Crystal	Case	Theory	Remark	Formation energy at the metal gate Fermi level, chemical potential from N2 molecules [eV]
V_N in a stack of (010) m-HfO2 between (001) TiN electrodes	4.2 Å inside the electrode from interface 1, at a site bonded to 6 Ti, 9.4×10¹³ per cm²	HSE06 hybrid DFT	one site in one model; not checked against measurements	2.42